crystal  space group  system  method  remark  result
Sr4Fe3RuO12  P4/mmm, tetragonal  -  DFT (r2SCAN)  -  magnetisation 0.50 T; spin polarisation at Fermi level 18 %
Ag2Zn0.25Fe0.75SiS4  Pc  random alloy  DFT (r2SCAN)  -  mean sizes of spin moments in atomic spheres (Fe) 3.26 μB
Ba4Ti3O10  Fmm2, orthorhombic  Va_Ti, Wyck. 8c, x/a = 0, y/b = 0.14, z/c = 0.49  r2SCAN with HSE06 band edges  further charges may be stable  unpaired electrons (charge +2) 0.00; unpaired electrons (charge 0) 0.00; unpaired electrons (charge -3) 1; unpaired electrons (charge -4) 0.00
RhAsS(001) slab  Pca21, orthorhombic  terminated by As over Rh, from the bulk band edges  hybrid DFT (HSE06)  -  ionization energy 6.34 eV
FrSc(SeO4)2  P-3, trigonal  H_i  hybrid DFT (HSE06)  -  transition level above valence band (+1/-1) 3.38 eV; transition level below conduction band (+1/-1) 2.83 eV
pentlandite-type Co8RuS8  -  -  DFT (r2SCAN)  -  volume 13.9 Å³/atom
Pb2Ti3O8  C2/m  N on O's site, site 4i at 0.09 0 0.4, in the growth that favours it most  r2SCAN+rVV10 with HSE06 band edges  further charges may be stable  formation energy with Fermi level at valence band top (charge +1) 2.41 eV; formation energy with Fermi level at valence band top (charge -1) 3.27 eV
Ag3Cu3P2S8  P1, triclinic  Ag_i, optimal growth conditions for forming the defect  r2SCAN with HSE06 band edges  further charges may be stable  formation energy with Fermi level at valence band top (charge +1) 0.31 eV; formation energy with Fermi level at valence band top (charge 0) 2.25 eV; formation energy with Fermi level at valence band top (charge -1) 4.08 eV